Simulation summary

| formula | case | theory | remark | E<sub>B</sub>(O 1s) (adsorbate-free surface E<sub>vac</sub> = 0, calibrated to one experimental line) [eV] | O 1s core-level shift with respect to the substrate line [eV] | initial-state contribution to the O 1s core-level shift relative to the substrate peak [eV] | final-state component of the O 1s CLS (referenced to the substrate line) [eV] |
|---|---|---|---|---|---|---|---|
| hydroxylated monoclinic HfO<sub>2</sub> (001) facet with 7.6 μ-OH groups per nm² | surface O atom (bonded to 2 Hf, and to Zr of the adsorbate; 0.1 Å below the adsorbate-free surface's top heavy atom; one of 2 alike) beside reacted ZrCp(NMe2)3 (turned into C11H24N3Zr (with H from the slab, on Hf and O)), adsorbed at an areal density of 0.95/nm² | r²SCAN ΔSCF on r²SCAN+rVV10 geometries | its lab check passed, but had no case like this; other products may be lower | 534.78 | -0.52 | -0.38 | -0.14 |